First-principles data

Crystal, Case, Method, Remark, Result
Rh(CH2CHCH)(CO)2 on Rh(111) with 9.9 preadsorbed O atoms per nm², 1.01 nm² surface supercell, optB88-vdW//rev-vdW-DF2, "the same calculation in rev-vdW-DF2 missed its lab check on clean surfaces; the layer rearranges into a higher form than its reference, and a lower one may exist; the search may have missed a lower arrangement of the layer", "formation energy taking Rh(s), CH4(g), H2O(g) and H2(g) as the reference states 7.00 eV"
the gas-phase dissociative ionization e⁻ + RhH(PF3) → Rh(PF3)⁺ + H + 2 e⁻, -, PBE0-D3(BJ)//ωB97X-D3(BJ), not checked against measurements, thermochemical reaction threshold ΔE(0 K) 10.38 eV
amorphous InGaZnO4 of low density (4.75 g/cm³), "O atom (bonded to 2 Ga and 1 Zn; 3.34 Å from the defect) at interstitial H (charge -1; as a hydroxyl; nearest metals Ga at 2.4 Å, Zn at 2.7 Å, In at 2.7 Å, In at 2.9 Å and Ga at 2.9 Å)", r²SCAN, "such values missed their lab check; a learned potential made the glass; it may ionize in a larger cell; metals trap two of the electrons, and in HSE06 such forms are almost never as stable as charge +1", electric quadrupole coupling constant C_Q of the O-17 nucleus 4.95 MHz; electric field gradient asymmetry parameter 0.40
an isolated pair of neutral N and Ni atoms, lowest electronic state found, scalar-relativistic r2SCAN, -, highest occupied one-electron energy level at an internuclear separation of 0.9 Å -5.14 eV; highest occupied one-electron energy level at an internuclear separation of 1 Å -5.21 eV; highest occupied one-electron energy level at an internuclear separation of 1.1 Å -5.31 eV; highest occupied one-electron energy level at an internuclear separation of 1.2 Å -5.41 eV; highest occupied one-electron energy level at an internuclear separation of 1.3 Å -5.49 eV; highest occupied one-electron energy level at an internuclear separation of 1.4 Å -5.53 eV
α-In2Se3-type In2S3 monolayer, "-2% in-plane biaxial strain, relaxed starting from a polar phase, metal coordination number 4 in the lower sublayer and 6 in the upper", PBEsol, not checked against measurements; another form is lower than the polar one, unit-cell parameter 3.784 Å; geometric thickness (between the outermost planes of atomic centers) 6.46 Å; height of the middle anion above the metals' mean 0.378 Å; perpendicular 2D polarization P⊥ (positive from bottom to top) -13.51 pC/m; electrostatic potential offset of the upper vacuum from the lower vacuum -1.526 V; mean in-plane 2D stress (positive if tensile) -2.38 N/m
4H-silicon carbide, "O(i)–Mg(Si) complex, 4H polytype, charge -2, C1 symmetry, local vibrational mode: the 2nd highest of 2 found about its light atoms, mostly of atoms other than the defect's O", RPBE at r2SCAN's lattice, -, harmonic wavenumber 1079 1/cm
the gas-phase dissociation Be(OH) → Be + OH, -, B2GP-PLYP-D3(BJ)//ωB97X-D3(BJ), not checked against measurements, "bond strength (BDE, 0 K) 4.65 eV"
unsupported 8-cation-layer HfO2 (112) slab cleaved from the tetragonal P42/nmc phase, "1 adsorbed HF per face per 36 Å² surface unit cell, indices based on a 3.6 × 3.6 × 5.2 Å unit cell", LDA on r2SCAN+rVV10 geometries, not checked against measurements; it may have no barrier to the lower form; sensitive to the arrangement of H; only metastable, vacuum-level difference ΔE_vac between the two sides (absolute value) 0.00 eV